First-principles data

## BeSiSe3 (P42/mnm)
r2SCAN+rVV10 results
formation energy from the elements: -0.66 eV per atom

## AgO (Pm-3n)
DFT (PBE) results
formation energy from the elements: -0.02 eV per atom
expt.: Ag2O2 (P21/c): formation enthalpy = -24.3 kJ/mol (single crystal, 298 K)

## Ni3Bi2S2 (Cmcm), no spin
r2SCAN meta-GGA results
formation energy from the elements: -0.30 eV per atom

## Fe3Pt (R-3m)
r2SCAN meta-GGA results
formation energy from the elements: -0.15 eV per atom

## PtSr2 (Pnnm)
DFT (PBE) results
formation energy from the elements: -0.65 eV per atom

## CoO4Pt (Pmn2_1)
r2SCAN meta-GGA results
formation energy from the elements: -0.84 eV per atom

## CrF6K2Li (P4/mmm)
r2SCAN+U results
formation energy from the elements: -3.07 eV per atom

## Bi2CuO5Pb (P-1)
r2SCAN meta-GGA results
formation energy from the elements: -1.14 eV per atom

## (C2H8N)2(Br2)Br2 (P-1)
r2SCAN+D4 results
formation energy from the elements: -0.29 eV per atom

## AlLiO6V4 (C2/m)
r2SCAN+U results
formation energy from the elements: -2.38 eV per atom

## Cs2Na2Te4Zr (C222)
r2SCAN+rVV10 results
formation energy from the elements: -1.18 eV per atom

## Be3GaTa2 (P6_3/mmc)
r2SCAN meta-GGA results
formation energy from the elements: -0.33 eV per atom